Task: estimate the r2SCAN result for Pt-doped Σ9 (114)[1-10] symmetric tilt grain boundary in bcc Mo (one solute atom per 0.84 nm²) (remark: not checked against measurements).
Answer: free-surface segregation energy from a substitutional site in bulk Mo (negative if bound) (solute at its most stable site on either fracture surface) -1.76 eV